Within PBEsol, NbCoPb (F-43m) is found to have a calculated maximum gap around the Fermi energy of 0.961 eV and a calculated E_LUMO − E_HOMO of 0.961 eV.
P_As^{0} in rhombohedral ordered AlP0.5As0.5 (R3m, no. 160) (64-atom cell) was studied in HSE06+D4, where its calculated maximum gap around the Fermi energy equals 2.075 eV and its calculated E_LUMO − E_HOMO equals 2.075 eV.